V3CuN (#221); PET-OMat-S (machine-learned potential); formation energy -0.49 eV per atom
AgNi2VS4 (#111), +1.2% uniaxial strain along [110]; optB86b-vdW; calculated band gap 0.00 eV
ScPt2Ni (#65); LDA; density of states within about 0.4 eV of the Fermi level 0.844 states/eV per atom; largest spin moment on one atom 0.000 μB
Cu5In (#12); HSE06; volume 13.6 Å³ per atom